DFT results

Q: What does GGA-PBE give for Pd2CoFe3 (#156)?
A: The DOS within ~0.2 eV of EF is 1.080 states/eV per atom, the degree of spin polarisation around EF is -62.77 % and the maximum local spin moment is 2.730 μB.

Task: estimate the LDA result for NiCoSi2 (#31).
Answer: DOS within ~0.2 eV of EF 0.360 states/eV per atom

Task: estimate the GGA-PBE result for Ni3PdGe4 (#6) (under uniaxial strain of -3% in the [100] direction).
Answer: DOS within ~0.2 eV of EF 0.333 states/eV per atom

Q: What does GGA-PBE give for Mo2W (#69)?
A: The DOS within ~0.2 eV of EF is 0.579 states/eV per atom and the Fermi-surface average of vF is 7.118 10⁵ m/s.

Q: What does GGA-PBE give for Ta2HfO6 (#164) (lattice parameters set to HfZr2O6 values)?
A: The DOS within ~0.2 eV of EF is 0.424 states/eV per atom.

Q: What does SCAN give for Ti2TaSe6 (#12)?
A: The DOS within ~0.2 eV of EF is 0.407 states/eV per atom.

Task: estimate the revPBE result for HgPbO2 (#51) (remark: doubtful: it relaxed to a cell whose proportions differ from the given one's by over 8%).
Answer: DOS within ~0.2 eV of EF 0.170 states/eV per atom

Task: estimate the vdW-DF-cx result for Ag2Sc (#191) (3 GPa).
Answer: DOS within ~0.2 eV of EF 0.932 states/eV per atom and Fermi-surface average of vF 4.126 10⁵ m/s

Q: What does LDA give for Ni2Al (P-3m1) (+1.5% uniaxial strain along [11-20])?
A: The DOS within ~0.2 eV of EF is 0.522 states/eV per atom, the total energy per atom referenced to zero strain is 0.011 meV per atom and the uniaxial stress (tension positive) is 0.064 GPa.

Q: What does GGA-PBEsol give for MoHfC (#156)?
A: The DOS within ~0.2 eV of EF is 0.685 states/eV per atom, the Fermi-surface average of vF is 2.183 10⁵ m/s, the Drude plasma energy ħω_p averaged over directions is 2.455 eV, the ab-plane unscreened plasma frequency is 2.559 eV, the intraband plasma frequency ωp (E ∥ c) is 2.231 eV and the direction-averaged resistivity scaling figure of merit (ρ0λ) is 18.32 10⁻¹⁶ Ω m².

Q: What does GGA-PBE give for VWTa2P4 (#156)?
A: The DOS within ~0.2 eV of EF is 0.320 states/eV per atom.

Q: What does GGA-PBE give for Ga2CO (#187)?
A: The DOS within ~0.2 eV of EF is 0.100 states/eV per atom.

Q: What does GGA-PBE give for ZrVS2Se2 (#156) (lattice parameters set to HfZrS2Se2 values)?
A: The DOS within ~0.2 eV of EF is 0.545 states/eV per atom, the degree of spin polarisation around EF is 82.96 % and the maximum local spin moment is 1.649 μB.

Q: What does r²SCAN give for Cr2AlC MAX phase (P63/mmc) (at 3 GPa)?
A: The DOS within ~0.2 eV of EF is 0.710 states/eV per atom.

Task: estimate the r²SCAN result for WZrGe2 (#71).
Answer: DOS within ~0.2 eV of EF 0.482 states/eV per atom and Fermi-surface average of vF 6.220 10⁵ m/s

Task: estimate the GGA-PBE result for a nanosheet of ReSeTe.
Answer: DOS within ~0.2 eV of EF 0.871 states/eV per atom

Q: What does LDA give for Mg4VN4 (P-43m) (+2.4% biaxial strain in the (001) plane, other dimensions held)?
A: The DOS within ~0.2 eV of EF is 0.351 states/eV per atom, the degree of spin polarisation around EF is 99.97 % and the maximum local spin moment is 1.180 μB.

Q: What does GGA-PBEsol give for FeInO3 (#167)?
A: The DOS within ~0.2 eV of EF is 0.599 states/eV per atom, the degree of spin polarisation around EF is -48.35 % and the maximum local spin moment is 2.193 μB.

Q: What does GGA-PBEsol give for PdCo3 (R-3m) (-2.25% biaxial strain in the (0001) plane)?
A: The DOS within ~0.2 eV of EF is 1.104 states/eV per atom, the Fermi-surface average of vF is 3.026 10⁵ m/s, the degree of spin polarisation around EF is -69.44 % and the maximum local spin moment is 1.741 μB.

Q: What does GGA-PBE give for MoNb (#166)?
A: The DOS within ~0.2 eV of EF is 0.897 states/eV per atom.

Task: estimate the r²SCAN result for NiPt2CoSi4 (#6).
Answer: DOS within ~0.2 eV of EF 0.236 states/eV per atom

Q: What does r²SCAN give for CoPt2Si6 (I4/mmm) (+6.75% shear strain between [100] and [001])?
A: The DOS within ~0.2 eV of EF is 0.159 states/eV per atom.

Task: estimate the r²SCAN result for TeMoO6 (#25) (remark: doubtful).
Answer: DOS within ~0.2 eV of EF 0.061 states/eV per atom

Task: estimate the revTPSS result for ZrTaTi2Si4 (Pmm2) (at 6 GPa).
Answer: DOS within ~0.2 eV of EF 0.511 states/eV per atom